DFT results

| Formula | Space group | System | Functional | Mean tensile surface stress (τ11 + τ22)/2 [N/m] |
|---|---|---|---|---|
| (100) NaBC₆H₃F₅ surface | P2₁ | outermost layer HF, subsurface F | r2SCAN+rVV10 | 0.1 |
| (101) stannite CdCu₂GeTe₄ surface | - | outermost layer a half-occupied layer of Cd, subsurface Te | r2SCAN+rVV10 | -0.2 |